Simulation summary

Task: estimate the r2SCAN + T-matrix and Boltzmann transport result for Ba_{Si} in zinc-blende silicon carbide (q = +2, 2S = 4, no scattering by free electrons or holes) (remark: this method missed its lab check on dopants that give free carriers; the defect's scattering is probably a little low; leaves out scattering by the defect's spin or reorientation; may not be converged in the phonon mesh).
Answer: defect density threshold for 10% suppression of κph at T = 300 K 2.5e+18 cm^-3 and defect density threshold for 50% suppression of κph at T = 300 K 4.2e+19 cm^-3